First-principles data

crystal; space group; functional; density [g/cm³]; energy above competing phases [meV/atom]; cohesive energy [eV/atom]; states at Fermi level [per eV per atom]; expt.
δ-TaN; Fm-3m; DFT-r2SCAN; 15.24; 397; 7.33; 0.37; "density = 15.6 g/cm³ (δ, fcc); TaN (hexagonal, P-62m): cohesive energy = 7.8 eV per atom (atomization enthalpy at 298 K, thermochemical cycle)"